First-principles data

Calculations on Co substitution for Al at the coincidence-lattice interface between IrAl(110) and O-terminated α-quartz SiO<sub>2</sub>(0001) (substituting for Al 0.9 Å from the interface plane, one solute atom per 1.27 nm², matched at 10:6 surface cells, rotated by 0°, SiO2 strained by 1.4% and -0.6%) with r²SCAN (remark: not checked against measurements; an idealized interface, with no sites tried inside the SiO2; the partner has distorted; the host has moments that may be an artifact) yield an E<sub>seg</sub> vs. substitutional solute in bulk IrAl (E<sub>seg</sub> < 0: segregation favored) of 1.14 eV.